Calculated properties

amorphous InGaZnO4, O atom (bonded to 2 Ga; to 1 In and 2 Ga without the defect; 3.15 Å from the defect) at an O vacancy (charge +2; the missing O was bonded to 2 Ga and 1 Zn; nearest metals Zn at 1.9 Å, Ga at 2.1 Å, Ga at 2.7 Å, In at 3.6 Å and Ga at 3.8 Å) / r2SCAN (remark: not checked against measurements; a learned potential made the glass; includes a lasting rearrangement of the glass; without the cell's charged background, about 0.2 eV higher per unit of positive charge; with the core hole its sign may differ) / initial-state O 1s binding-energy shift (relative to its element's mean in the defect-free film): -0.11 eV / initial-state O 1s binding-energy shift (relative to the same atom without the defect): -0.46 eV